When Al2GaBSb4 (R3m, rhombohedral) is calculated with DFT-r2SCAN, the calculated band gap is 0.00 eV. When MoV6 (R-3, rhombohedral) (+3% biaxial strain parallel to (0001)) is calculated with r²SCAN+rVV10, the calculated band gap is 0.00 eV.